DFT results

monoclinic CaGd2Te4 (space group P2/m); HSE06 hybrid DFT; theoretical least direct gap 1.22 eV; theoretical band gap with spin-orbit coupling 0.96 eV
Ba6La2Co4O15 (space group Cc); r²SCAN+U; theoretical least direct gap 1.73 eV